interstitial C at the asymmetric 52.2° grain boundary (3 -4 0)/(2 -11 10) (Σ75) in fcc Cu, site ranked 10 of 70 from the most stable by a learned potential, 1.04 solute atoms per nm²; PBEsol + Landauer transport (remark: the same calculation in r2SCAN missed its lab check on pure metals' clean boundaries); ΔRA relative to the clean boundary 0.052 fΩ m²; specific resistance (resistance × area) 0.248 fΩ m²; ⟨R⟩, average electron reflection probability 22.4 %; Landauer conductance divided by cross-sectional area 0.9066 ×10¹⁵ S/m²
chlorine on the Al sublattice at the Σ3 (111)[1-10] symmetric tilt grain boundary in RuAl with the CsCl structure, 1.62 at/nm² of solute; LAK + Landauer transport (remark: the same calculation in r2SCAN missed its lab check on pure metals' clean boundaries; may not be converged); ΔRA relative to the clean boundary 0.070 fΩ m²; specific resistance (resistance × area) 1.60 fΩ m²; ⟨R⟩, average electron reflection probability 68.9 %; Landauer conductance divided by cross-sectional area 0.4308 ×10¹⁵ S/m²
solute chlorine at the asymmetric Σ75 (3 -4 0)/(2 -11 10) interface between two body-centred cubic molybdenum grains misoriented by 52.2°, lowest-energy decoration found, 5.37 solute atoms per nm²; r2SCAN + Landauer transport (remark: this method missed its lab check on pure metals' clean boundaries; the solute changed the boundary's structure; a lower structure may exist); ΔRA relative to the clean boundary 0.52 fΩ m²; specific resistance (resistance × area) 1.46 fΩ m²; ⟨R⟩ for electrons impinging from the (3 -4 0) grain 63.6 %; ⟨R⟩ for electrons impinging from the (2 -11 10) grain 63.0 %; Landauer conductance divided by cross-sectional area 0.4322 ×10¹⁵ S/m²
W at the (10-11)[1-210] symmetric tilt grain boundary in hcp Ru, substituting for Ru, 1.52 solute atoms per nm²; r2SCAN + Landauer transport (remark: this method missed its lab check on pure metals' clean boundaries; may not be converged); ΔRA relative to the clean boundary 0.042 fΩ m²; specific resistance (resistance × area) 0.327 fΩ m²; ⟨R⟩, average electron reflection probability 34.7 %; Landauer conductance divided by cross-sectional area 1.061 ×10¹⁵ S/m²